Simulation summary

Formula, Symmetry, System, Theory, Remark, Result
wurtzite CdTe, No. 186, "neutral vacancy on the Cd sublattice (V_{Cd}), 36-atom cell, Te-rich", SevenNet-0 (machine-learned potential), -, ΔEf 0.52 eV
scandium indium nitride Sc3InN4, No. 123, "C-on-N substitution (C_{N}) (next to 1 In and 5 Sc), 1 in 16", r2SCAN, "doubtful: the moment doesn't fit the electron count, so bands are partly filled on this k-mesh", net μ_spin per cell 0.738 μ_B; maximum site-projected spin moment 0.237 μ_B
Ag4BrCl3, No. 215, -, GFN1-xTB (tight binding), -, hole conductivity effective mass (directional harmonic mean) 1.486 m_0; G_VRH 5.41 GPa; Hill-averaged Young's modulus 15.53 GPa; ω_max(Γ) of the simulation cell 213.7 1/cm; alloy formation enthalpy from the F-43m parent compounds AgBr and AgCl -6.469 meV/atom; Voigt-Reuss-Hill Poisson ratio ν_VRH 0.435
intermetallic Ti3Pd5, No. 123, -, vdW-DF, -, density of electronic states g(E) within roughly 0.4 eV on either side of the Fermi level 0.819 states/eV per atom
Sn7Ge, P-43m, -, PBE, -, volume 35.1 Å³ per atom
intermetallic Ru7Au, No. 25, far pair, GFN1-xTB (tight binding), -, E_int of the pair (< 0 for attraction) 0.119 eV
2H-WSSe, No. 186, "two-dimensional crystal, 1 layer", LDA, doubtful, ionization energy 6.01 eV
AlInCs2Br2Cl4, No. 139, -, PBE, doubtful: the cell and its end members may not have kept one structure, alloy formation enthalpy from the Fm-3m parent compounds Cs2InAlBr6 and Cs2InAlCl6 1.701 meV/atom
hafnium titanium tin oxide HfTi2SnO8, No. 156, -, PBE, doubtful, hole conductivity effective mass (directional harmonic mean) 1.587 m_0
Zr2GeSiO8, I-4, -, MACE-MPA-0 (machine-learned potential), -, enthalpy of formation -2.94 eV/atom
strontium hafnium titanium oxide Sr2HfTiO6, No. 87, "(100) surface plane, 5.6 Å film", PBEsol, -, nearest-neighbor distance averaged over all atoms 2.008 angstrom; separation of the film's two opposite outermost atomic planes 4.759 angstrom; shortest interatomic distance 1.766 angstrom
W2Ta, P-3m1, "(10-10) surface, 11.8 Å film", PET-MAD-S 1.6 (machine-learned potential), -, surface formation energy 3.51 J/m2